First-principles data

r2SCAN predicts that Cu<sub>2</sub>HgSiTe<sub>3</sub>Se [Cm] has a net magnetic moment μ of 0.00 μB per atom.

HSE06 gives Ruddlesden-Popper Ba<sub>2</sub>ZrO<sub>4</sub> a ΔE<sub>f</sub> of -3.20 eV/atom.

r2SCAN gives NaFe<sub>2</sub>GeN [Cmcm] a crystal density of 5.30 g cm⁻³, a signed distance to the hull of all other phases (positive above) of 112 meV/atom, a cohesive energy E<sub>c</sub> of 3.89 eV/atom and an electronic density of states at the Fermi level N(E<sub>F</sub>) of 0.33 per eV per atom.

r2SCAN gives the orthorhombic magnesium germanium nitride (110) surface [Pna2<sub>1</sub>] (remark: may be polar) a surface energy of 2.10 J/m².